Computed values

Task: estimate the TASK on r2SCAN+rVV10 geometries result for a polar Pca2_1 Hf0.5Zr0.5O2(111) slab between the (0001) faces of two ruthenium electrodes shorted together (6 cation planes thick, ordered alloy, hcp Ru strained to fit the film, abrupt single-domain model, polarization counted from cubic fluorite, with 1/2 O added and 1/2 H added for each outermost cation at its top interface) (remark: not checked against measurements).
Answer: ΦBn(P↑) − ΦBn(P↓), averaged over both interfaces 0.11 eV

Q: What does RPBE on r2SCAN+rVV10 geometries give for a shorted metal-ferroelectric-metal structure of Pca2_1 Hf0.5Zr0.5O2(001) with Ti-terminated TiN(111) as top and bottom electrodes (8 cation planes thick, ordered alloy, rock-salt TiN strained to fit the film, abrupt single-domain model, polarization counted from cubic fluorite, with 1 O removed for each outermost cation at its top interface) (remark: not checked against measurements; a band edge is near the Fermi level in r2SCAN+rVV10, so carriers may spill into the film)?
A: The ΦBn(P↑) − ΦBn(P↓), averaged over both interfaces is -0.27 eV.

Task: estimate the LDA on r2SCAN+rVV10 geometries result for a polar Pca2_1 Hf0.5Zr0.5O2(001) slab between the (110) faces of two molybdenum electrodes shorted together (8 cation layers thick, ordered alloy, bcc Mo strained to match the film, abrupt single-domain model, polarization referenced to cubic fluorite, 1/2 O added per outermost cation at the top interface) (remark: not checked against measurements).
Answer: ΦBn(P↑) − ΦBn(P↓), averaged over both interfaces 0.14 eV and net energy change on reversing the polarization from down to up -0.16 J m-2

Q: What does RPBE on r2SCAN+rVV10 geometries give for a short-circuited SrRuO3/BaTiO3/SrRuO3 (001) capacitor with a tetragonal P4mm film and RuO2-terminated electrodes (17 cation planes thick, ending in BaO, cubic perovskite SrRuO3 strained to fit the film, abrupt single-domain model, with Pb in place of all the outermost cations at its top interface) (remark: not checked against measurements; sensitive to spin; a band edge may be pinned at the Fermi level; a band edge is near the Fermi level in r2SCAN+rVV10, so carriers may spill into the film)?
A: The ΦBn(P↑) − ΦBn(P↓), averaged over both interfaces is 0.11 eV.